Calculated properties

reaction Ru(C2H5)Cp(CO)2* → Ru(cyclo[CCHCHCHCH])(C2H5)(CO)2* + H* on Ru(10-15) precovered with 8.9 CO per nm², simulation cell of 1.69 nm² in the surface plane by harmonic transition-state theory on rev-vdW-DF2 (remark: this method missed its lab check on clean surfaces' barriers; the barrier may be far too high, as the path may not begin at the reactant's lowest pose; may be too fast, as any rise to the separated fragments isn't counted) → log10 of the rate constant of the forward reaction in s⁻¹ at 200 °C 2.2, log10 of the rate constant of the forward reaction in s⁻¹ at 300 °C 4.1, log10 of the rate constant of the forward reaction in s⁻¹ at 400 °C 5.4